First-principles data

When a (100)-oriented Sr2VO4 surface [Pna21] (O termination above SrO, V, O, O, V, SrO, O, O, Sr, SrO, SrO, VO, O, O, VO, SrO, SrO, Sr, O and O, from the bulk band edges) is calculated with r2SCAN+U (remark: The ionisation energy lies outside the usual range, so it may be wrong), the ionization energy is 3.06 eV. When a (013)-oriented Lu2WO6 surface [P2/c] (a half layer of O termination above O, from the bulk band edges) is calculated with r2SCAN meta-GGA, the ionization energy is 7.12 eV. When a (100)-oriented Mn(OH)Cl surface [Pnma] (Cl (out of OHCl) termination above Mn, OH (out of OHCl), OHCl, Mn, Mn, OHCl and OHCl, from the bulk band edges) is calculated with r2SCAN+U+rVV10, the ionization energy is 7.32 eV. When a (102)-oriented SrNiC2 surface [Amm2] (2 C termination above Sr, from the bulk band edges) is calculated with r2SCAN meta-GGA, the ionization energy is 2.74 eV. We ran HSE06 hybrid DFT on a (111)-oriented Ba2SnS3F2 surface [Pnma] (a half layer of S termination above a half layer of S, a half layer of Sn, a half layer of S and Sn, from the bulk band edges) and found that its ionization energy is 6.62 eV. We ran r2SCAN+rVV10 on a (11-1)-oriented C4H4N4O2Zn surface [P21/c] (a half layer of O2H2 termination above N, from the bulk band edges) and found that its ionization energy is 7.66 eV. When a (111)-oriented spinel tricobalt tetrasulfide surface (a half layer of Co termination above S, from the bulk band edges) is calculated with r2SCAN meta-GGA, the ionization energy is 5.93 eV. We ran r2SCAN meta-GGA on a (110)-oriented barium zirconate surface [I4/mcm] (BaO termination above ZrO2, from the bulk band edges) and found that its ionization energy is 3.99 eV.